First-principles data

the reaction RhCl(CO)2* → Rh(CO)2* + Cl* on Rh(211) precovered with 11.2 H per nm², 1.07 nm² cell
functional: RPBE//rev-vdW-DF2
remark: the barrier may be too high, as the path starts above the reactants' lowest state; any barrier to entering the layer is left out
energy of the transition state relative to the gas-phase reactant: -1.63 eV

dissociation of adsorbed O2 into 2 adsorbed O on Ir(111) precovered with 2.5 N,N'-dimethylacetamidinate per nm², 1.61 nm² cell, Me-amd: N,N'-dimethylacetamidinate
functional: RPBE//rev-vdW-DF2
remark: any barrier to entering the layer is left out
energy of the transition state relative to the gas-phase reactant: -1.11 eV

breakup of surface-bound Mo(PF3)6 into adsorbed Mo(PF3)5 and PF3 fragments on the (110) face of molybdenum already carrying 6.8 NH per square nanometer, slab cell with a surface area of 1.75 nm²
functional: RPBE//rev-vdW-DF2
remark: only an estimate, as no saddle converged
energy of the transition state relative to the gas-phase reactant: 2.09 eV